{"formula": "HfAg4Zn5", "sg": "P4/mmm", "xc": "r2SCAN+D3(BJ)-ATM", "density of states within about 0.2 eV of the Fermi energy [states/eV per atom]": 0.342}
{"formula": "Cu2Sc3(101) surface", "sg": "P4/mmm", "case": "12.6 Å thick film", "xc": "r2SCAN meta-GGA", "density of states within about 0.2 eV of the Fermi energy [states/eV per atom]": 0.967}
{"formula": "Nb5S4", "sg": "I4/m", "xc": "DFT (PBEsol)", "density of states within about 0.2 eV of the Fermi energy [states/eV per atom]": 0.514, "arithmetic mean of the Voigt and Reuss shear moduli [GPa]": 70.89, "Young's modulus (Voigt–Reuss–Hill average) [GPa]": 183.4, "second-order elastic constant C11 [GPa]": 217.1, "second-order elastic constant C12 [GPa]": 134.3, "second-order elastic constant C13 [GPa]": 90.96}
{"formula": "GaAu2BaGe(100) surface", "sg": "P4/nmm", "case": "4.6 Å thick film", "xc": "r2SCAN meta-GGA", "remark": "doubtful", "density of states within about 0.2 eV of the Fermi energy [states/eV per atom]": 0.432}
{"formula": "Si5C3(11-20) surface", "sg": "P3m1", "case": "6.3 Å thick film", "xc": "DFT (PBEsol)", "density of states within about 0.2 eV of the Fermi energy [states/eV per atom]": 0.234}
{"formula": "Ni2PtW", "sg": "I-4m2", "xc": "DFT-LDA", "density of states within about 0.2 eV of the Fermi energy [states/eV per atom]": 0.676, "Fermi velocity averaged over the Fermi surface [10⁵ m/s]": 3.086}
{"formula": "Nb3Ru", "sg": "Cmcm", "case": "(001) surface, 9.0 Å film", "xc": "DFT (PBEsol)", "density of states within about 0.2 eV of the Fermi energy [states/eV per atom]": 0.988}
{"formula": "Pd2IrTe6(10-10) surface", "sg": "P-31m", "case": "18.5 Å thick film", "xc": "HSE06 hybrid DFT", "density of states within about 0.2 eV of the Fermi energy [states/eV per atom]": 0.319}
{"formula": "CuPtLa2Ge4(010) surface", "sg": "Amm2", "case": "6.5 Å thick film", "xc": "HSE06 hybrid DFT", "density of states within about 0.2 eV of the Fermi energy [states/eV per atom]": 0.463}
{"formula": "SnNiY(10-10) surface", "sg": "P-62m", "case": "18.7 Å thick film", "xc": "DFT (PBEsol)", "density of states within about 0.2 eV of the Fermi energy [states/eV per atom]": 0.562}
{"formula": "MoNbSe4", "sg": "C2/m", "case": "nanosheet, 2-layer", "xc": "DFT-LDA", "density of states within about 0.2 eV of the Fermi energy [states/eV per atom]": 0.612}
{"formula": "Pt3Au", "sg": "Pmmm", "case": "(110) surface, 6.9 Å film", "xc": "HSE06 hybrid DFT", "remark": "doubtful", "density of states within about 0.2 eV of the Fermi energy [states/eV per atom]": 0.740}
{"formula": "Sc2SbS(11-20) surface", "sg": "R3m", "case": "9.3 Å thick film", "xc": "DFT (PBEsol)", "density of states within about 0.2 eV of the Fermi energy [states/eV per atom]": 0.445}
{"formula": "RhSc3(110) surface", "sg": "Pnma", "case": "7.8 Å thick film", "xc": "DFT (PBEsol)", "density of states within about 0.2 eV of the Fermi energy [states/eV per atom]": 1.433}
{"formula": "NiSc2As", "sg": "Amm2", "xc": "HSE06 hybrid DFT", "density of states within about 0.2 eV of the Fermi energy [states/eV per atom]": 0.363, "Fermi velocity averaged over the Fermi surface [10⁵ m/s]": 4.154}
{"formula": "ZnAu2Mn(110) surface", "sg": "Fm-3m", "case": "6.6 Å thick film", "xc": "WC", "density of states within about 0.2 eV of the Fermi energy [states/eV per atom]": 0.430, "spin polarisation near the Fermi level [%]": -21.67, "maximum atom-resolved spin moment [μB]": 4.127}
{"formula": "Zn2RuHf3(110) surface", "sg": "P4/mmm", "case": "4.6 Å thick film", "xc": "N12", "density of states within about 0.2 eV of the Fermi energy [states/eV per atom]": 1.492}
{"formula": "MoAs2(010) surface", "sg": "C2/m", "case": "6.6 Å thick film", "xc": "GAM", "density of states within about 0.2 eV of the Fermi energy [states/eV per atom]": 0.712}
{"formula": "Al4Ru5W", "sg": "P4/mmm", "xc": "DFT-LDA", "density of states within about 0.2 eV of the Fermi energy [states/eV per atom]": 0.741}
{"formula": "Rh2LaSbAs(100) surface", "sg": "P4/nmm", "case": "4.4 Å thick film", "xc": "DFT (PBEsol)", "density of states within about 0.2 eV of the Fermi energy [states/eV per atom]": 0.539}
{"formula": "Al2Ir6B(111) surface", "sg": "Fm-3m", "case": "13.6 Å thick film", "xc": "HSE06 hybrid DFT", "density of states within about 0.2 eV of the Fermi energy [states/eV per atom]": 0.365}
{"formula": "NiScP(010) surface", "sg": "Pnma", "case": "5.6 Å thick film", "xc": "AM05", "density of states within about 0.2 eV of the Fermi energy [states/eV per atom]": 0.696}
{"formula": "CuMnZr2(110) surface", "sg": "P4/mmm", "case": "6.8 Å thick film", "xc": "r2SCAN meta-GGA", "density of states within about 0.2 eV of the Fermi energy [states/eV per atom]": 0.827}
{"formula": "HfGeTe", "sg": "P4/nmm", "case": "(100) surface, 3.8 Å film", "xc": "rev-vdW-DF2", "density of states within about 0.2 eV of the Fermi energy [states/eV per atom]": 0.749}
{"formula": "SnFeRuZr(110) surface", "sg": "F-43m", "case": "8.9 Å thick film", "xc": "r2SCAN meta-GGA", "density of states within about 0.2 eV of the Fermi energy [states/eV per atom]": 0.625, "spin polarisation near the Fermi level [%]": -3.08, "maximum atom-resolved spin moment [μB]": 2.725}
{"formula": "In2CuAu6(001) surface", "sg": "P42/mnm", "case": "6.0 Å thick film", "xc": "HSE06 hybrid DFT", "remark": "doubtful", "density of states within about 0.2 eV of the Fermi energy [states/eV per atom]": 0.303}
{"formula": "InCuAg3(100) surface", "sg": "Pnma", "case": "10.5 Å thick film", "xc": "r2SCAN meta-GGA", "density of states within about 0.2 eV of the Fermi energy [states/eV per atom]": 0.299}
{"formula": "Sc2MgN", "sg": "P63/mmc", "xc": "HSE06 hybrid DFT", "density of states within about 0.2 eV of the Fermi energy [states/eV per atom]": 0.761}
{"formula": "Co5Ga4Al", "sg": "P4/mmm", "case": "(110) surface, 4.0 Å film", "xc": "DFT-LDA", "density of states within about 0.2 eV of the Fermi energy [states/eV per atom]": 1.532, "spin polarisation near the Fermi level [%]": -58.64, "maximum atom-resolved spin moment [μB]": 0.632}
{"formula": "Ni3Pt4Co2(001) surface", "sg": "C2/m", "case": "12.8 Å thick film", "xc": "HISS", "density of states within about 0.2 eV of the Fermi energy [states/eV per atom]": 0.282, "spin polarisation near the Fermi level [%]": -14.30, "maximum atom-resolved spin moment [μB]": 2.310}
{"formula": "PdCo(10-11) surface", "sg": "R-3m", "case": "9.1 Å thick film", "xc": "DFT (PBEsol)", "density of states within about 0.2 eV of the Fermi energy [states/eV per atom]": 1.090, "spin polarisation near the Fermi level [%]": -60.72, "maximum atom-resolved spin moment [μB]": 1.977}
{"formula": "In3Al2N4As", "sg": "R3m", "xc": "HSEsol", "density of states within about 0.2 eV of the Fermi energy [states/eV per atom]": 0.050}